| Compound | Case | Functional | Remark | Result |
|---|---|---|---|---|
| 2H-AlN | Zr-for-Al substitution (Zr_Al), charge state -1, 2 unpaired electrons | PBEsol (partly with r2SCAN force constants) + T-matrix | not checked against measurements; the defect's scattering is probably a little low; a charged defect's resonance can depend on the cell's size; leaves out scattering by the defect's spin or reorientation; from a small supercell, whose images affect the defect strongly | lowest resonant phonon-scattering frequency (sharp or broad, from the scattering phase shifts) 4.0 THz |
| hydroxylated α-Al2O3 (0001) facet with bridge-bonded OH at a surface concentration of 15.3/nm² | N atom (bonded to 3 C and Al) of intact adsorbed AlH3(NEtMe2), adsorbed at an areal density of 0.73/nm² | r2SCAN on r2SCAN+rVV10 geometries | - | Bader charge of N (ground state) -1.21 e; Bader charge of N (with the core hole, counting its charge) -1.19 e; adsorbate's gain of Bader electrons with the core hole (which overstates the charge transfer) 0.09 |
| amorphous In-Ga-Zn oxide (In:Ga:Zn = 10:1:1) | O atom (bonded to 3 In and 1 Zn; 3.71 Å from the defect) at an O vacancy (charge 0; the missing O was bonded to 2 In and 1 Ga; nearest metals Ga at 1.5 Å, In at 1.6 Å, In at 2.3 Å, In at 3.2 Å and In at 3.5 Å) | LAK on r2SCAN geometries | such values missed their lab check; a learned potential made the glass | quadrupole coupling C_Q of ¹⁷O -4.19 MHz |
| beta-Si3N4 (0001) (clean surface) | C atom (in C2F2; bonded to F and C, and to N of the surface) of reacted hexafluorobutadiene (split into C2F3 (on N and Si), C2F2 (on N and Si) and F (on Si)), adsorbed at an areal density of 0.67/nm² | PBEsol ΔSCF on r2SCAN+rVV10 geometries | not checked against measurements; the surface is metastable, as it has a lower form; other products may be lower | core-level C 1s binding-energy shift (relative to C bonded to 2 F and C in gaseous C4F6) -2.82 eV |